Simulation summary

formula, symmetry, method, remark, result
orthorhombic Zn3CS, Pmmm, DFT-LDA, -, density 5.559 g/cm³; mean distance to the nearest neighbour 2.091 Å; lattice constant a 3.434 Å; lattice constant b 3.746 Å; lattice constant c 5.578 Å; mean distance from the S site to its 4 nearest neighbours 2.385 Å
rhombohedral PtCrO2, R-3m, GGA-PBE, not the ground state; doubtful, density of states within about 0.2 eV of the Fermi level 0.152 states/eV per atom; spin polarisation near the Fermi level -0.87 %